Compound  Space group  Method  Result  expt.
YMnB  #63  r2SCAN  density ρ 5.44 g/cc; decomposition energy ΔE<sub>d</sub> (compound minus competing phases) 240 meV/atom; energy of cohesion 4.64 eV/atom; density of states at the Fermi energy 0.55 per eV per atom  -
KBaPSe<sub>4</sub>  #62  r2SCAN+rVV10  density ρ 4.02 g/cc; decomposition energy ΔE<sub>d</sub> (compound minus competing phases) -1 meV/atom; energy of cohesion 3.71 eV/atom  -
TbNbO<sub>4</sub>  #13  r2SCAN+rVV10  density ρ 7.16 g/cc; decomposition energy ΔE<sub>d</sub> (compound minus competing phases) -119 meV/atom  -
Mg2Ir5GaB2  P4/mbm  r2SCAN  density ρ 14.15 g/cc; decomposition energy ΔE<sub>d</sub> (compound minus competing phases) -88 meV/atom; energy of cohesion 6.01 eV/atom; density of states at the Fermi energy 0.22 per eV per atom  -
Ni2HTeO6  P1  r2SCAN  density ρ 5.17 g/cc; decomposition energy ΔE<sub>d</sub> (compound minus competing phases) 65 meV/atom; energy of cohesion 4.13 eV/atom  -
Th<sub>3</sub>Ru  #62  r2SCAN  density ρ 11.67 g/cc; decomposition energy ΔE<sub>d</sub> (compound minus competing phases) 35 meV/atom; energy of cohesion 6.34 eV/atom; density of states at the Fermi energy 1.01 per eV per atom  -
MgB7  Imma  PBEsol  density ρ 2.66 g/cc; decomposition energy ΔE<sub>d</sub> (compound minus competing phases) -36 meV/atom  density 2.59 g/cm³ (MgAlB14 type, powder)
atokite (Pd<sub>3</sub>Sn)  -  r2SCAN  density ρ 11.35 g/cc; energy of cohesion 4.39 eV/atom; density of states at the Fermi energy 0.207 per eV per atom  -
MgIn<sub>2</sub>GeN<sub>4</sub>  #121  r2SCAN  density ρ 5.84 g/cc; decomposition energy ΔE<sub>d</sub> (compound minus competing phases) 40 meV/atom; energy of cohesion 4.06 eV/atom  -
RaCa<sub>3</sub>Ti<sub>4</sub>O<sub>12</sub>  #107  r2SCAN+rVV10  density ρ 4.88 g/cc; decomposition energy ΔE<sub>d</sub> (compound minus competing phases) 59 meV/atom; energy of cohesion 6.53 eV/atom  -
LiGaGe2Se6  Cc  r2SCAN  density ρ 4.26 g/cc; decomposition energy ΔE<sub>d</sub> (compound minus competing phases) 12 meV/atom; energy of cohesion 3.33 eV/atom  LiGaGe2Se6 (orthorhombic, Fdd2): density 4.384 g/cm³ (93 K, X-ray density)
perovskite-type LuRh<sub>3</sub>B  -  r2SCAN  density ρ 11.56 g/cc; decomposition energy ΔE<sub>d</sub> (compound minus competing phases) -53 meV/atom; energy of cohesion 6.22 eV/atom; density of states at the Fermi energy 0.62 per eV per atom  -
GdCoSi  #129  r2SCAN  density ρ 7.71 g/cc; decomposition energy ΔE<sub>d</sub> (compound minus competing phases) -36 meV/atom; energy of cohesion 5.13 eV/atom; density of states at the Fermi energy 0.53 per eV per atom  -
LiTeBr<sub>4</sub>  #66  r2SCAN+rVV10  density ρ 4.33 g/cc; decomposition energy ΔE<sub>d</sub> (compound minus competing phases) 49 meV/atom; energy of cohesion 2.46 eV/atom; density of states at the Fermi energy 0.12 per eV per atom  -
Ho<sub>2</sub>CdGe<sub>2</sub>  #127  r2SCAN  density ρ 8.95 g/cc; decomposition energy ΔE<sub>d</sub> (compound minus competing phases) -32 meV/atom; density of states at the Fermi energy 0.28 per eV per atom  -
Cu<sub>3</sub>NbTe<sub>2</sub>Se<sub>2</sub>  #35  r2SCAN  density ρ 5.88 g/cc; decomposition energy ΔE<sub>d</sub> (compound minus competing phases) 2 meV/atom; energy of cohesion 3.95 eV/atom  -